DFT results

Eu<sub>2</sub>Rh<sub>2</sub>Al<sub>8</sub>Si<sub>3</sub>Ge [I4mm] by r2SCAN (remark: doubtful: it includes the strain energy of another functional's geometry) => energy of mixing ΔE<sub>mix</sub> (reference states: EuRhAl<sub>4</sub>Si<sub>2</sub> and EuRhAl<sub>4</sub>Ge<sub>2</sub>, both in space group P4/mmm) 0.768 meV/atom